First-principles data

Within PBE0-D3(BJ)//ωB97X-D3(BJ), gaseous NtBu (name: tert-butylnitrene) (remark: not checked against measurements) is found to have a vertical ionisation energy (VIE) of 10.05 eV, an adiabatic ionisation energy to the rearranged cation of 5.92 eV, a vertical electron affinity EA_v of 0.02 eV and a vertical detachment energy (VDE) of the anion of 0.26 eV.
gaseous SiH(NHtBu) (name: (tert-butylamido)hydridosilicon) was studied in ωB97M-V//ωB97X-D3(BJ) (remark: not checked against measurements), where its vertical ionisation energy (VIE) equals 8.37 eV and its AIE equals 7.97 eV.
Within B2GP-PLYP-D3(BJ)//ωB97X-D3(BJ), gaseous FeS (name: iron monosulfide) (remark: not checked against measurements) is found to have a vertical ionisation energy (VIE) of 7.68 eV and a vertical electron affinity EA_v of 1.70 eV.
Within PBE0-D3(BJ)//ωB97X-D3(BJ), gaseous Ag(O2CH) (name: (formato)silver) (remark: not checked against measurements) is found to have a vertical ionisation energy (VIE) of 9.56 eV, an AIE of 9.23 eV, a vertical electron affinity EA_v of 1.20 eV, an adiabatic electron affinity of 1.39 eV and a vertical detachment energy (VDE) of the anion of 1.63 eV.
Within B2GP-PLYP-D3(BJ)//ωB97X-D3(BJ), gaseous CBr2I2 (name: dibromodiiodomethane) is found to have a vertical ionisation energy (VIE) of 9.12 eV.
gaseous RhMe (name: methylrhodium) was studied in B2GP-PLYP-D3(BJ)//ωB97X-D3(BJ) (remark: not checked against measurements; a ground state's spin is unsure; spin-contaminated), where its vertical ionisation energy (VIE) equals 8.10 eV, its AIE equals 8.00 eV, its vertical electron affinity EA_v equals 0.64 eV and its adiabatic electron affinity equals 0.67 eV.
Within r2SCAN-D4//ωB97X-D3(BJ), gaseous Ru(CO)3(NH3) (name: amminetricarbonylruthenium) (remark: not checked against measurements) is found to have a vertical ionisation energy (VIE) of 7.62 eV, an AIE of 6.97 eV, a vertical electron affinity EA_v of 0.51 eV, an adiabatic electron affinity of 0.82 eV and a vertical detachment energy (VDE) of the anion of 1.34 eV.
gaseous TaHCl (name: chlorohydridotantalum) was studied in CCSD(T)//ωB97X-D3(BJ) (remark: not checked against measurements; a ground state's spin is unsure), where its vertical ionisation energy (VIE) equals 7.74 eV, its AIE equals 7.48 eV, its vertical electron affinity EA_v equals 1.30 eV, its adiabatic electron affinity equals 1.46 eV and its vertical detachment energy (VDE) of the anion equals 1.59 eV.